Computed values

At the transition-state theory on optB88-vdW//r2SCAN+rVV10 (no better than guessing on published processes) level, the initial uptake of bis(tert-butylimido)bis(dimethylamido)molybdenum after the inhibitor bis(dimethylamino)dimethylsilane (100 Pa; a layer with a one-molecule gap in each cell wherever it stays) on bare Mo(110) as against amorphous SiO2 with 4.1 × 10¹⁴ OH/cm² (p_precursor = 10 Pa) (remark: r2SCAN+rVV10 missed its lab check on sticking probabilities; first steps on ideal surfaces, not a film's selectivity; one patch of a glass that a learned potential made; the slab has a lower form; this approach missed its lab check on selectivity; uptake on Mo(110) is rough; uptake on SiO2 is rough) shows a log10[uptake rate on Mo(110) / uptake rate on SiO2] at 150 °C of 2.4.